Simulation summary

We ran r2SCAN on r2SCAN+rVV10 geometries on intact adsorbed tetramethylethylenediamine on (101) face of alpha-cristobalite SiO2 carrying 4.9 hydroxyls per square nanometre as single silanols (areal coverage of 0.61 per square nanometer) and found that its ΔE_vac relative to the adsorbate-free surface is -1.11 eV. We ran r2SCAN+rVV10 on r2SCAN geometries on the recoil ejection of Cl from the surface of aminated monoclinic HfO2(001), with 3.8 bridging NH2 and 3.8 bridging OH per nm², then modified (added HCl: 5.7 per nm²) (kick along the outward normal to the Cl atom, which has no covalent bonds to the surface and lies 0.08 Å below the highest atom, 1.06 nm² cell at 0 K) (remark: not checked against measurements; it's an ion on the surface but leaves neutral, so this includes moving an electron) and found that its frozen-geometry removal energy E_rem of neutral Cl is 5.33 eV.